Calculations on orthorhombic Hf7B6CN2 [#65] with r2SCAN yield an atomic volume of 11.4 Å³ per atom.
With r2SCAN, we obtain for orthorhombic Ca5Ag6In [#71] an atomic volume of 23.9 Å³ per atom.
Calculations on tetragonal La3Ta2P2N4 [#139] with r2SCAN yield an atomic volume of 17.4 Å³ per atom.
Calculations on monoclinic Pd4Ge3Si [#6] with r2SCAN yield an atomic volume of 15.8 Å³ per atom.
Calculations on HfSe4Br2Cl4 [P-1] with r²SCAN+rVV10 yield an atomic volume of 29.1 Å³ per atom.
Calculations on Y4AlSeS2 [P2/m] with r2SCAN yield an atomic volume of 23.4 Å³ per atom.
Calculations on tetragonal MgNi4P2 [#136] with r2SCAN yield an atomic volume of 12.0 Å³ per atom.
Calculations on Tl4HgCl6 [P4/mnc] with r²SCAN+rVV10 yield an atomic volume of 27.8 Å³ per atom.
With r2SCAN, we obtain for tetragonal Zr2CrPt [#123] an atomic volume of 17.8 Å³ per atom.
Calculations on orthorhombic Pd5PtAu6 [#71] with r2SCAN yield an atomic volume of 16.2 Å³ per atom.
Calculations on tetragonal Ba2HI2Cl [#115] with r²SCAN+rVV10 yield an atomic volume of 32.7 Å³ per atom.
Calculations on tetragonal K2NaPuF8 [#139] with r²SCAN+U yield an atomic volume of 15.5 Å³ per atom.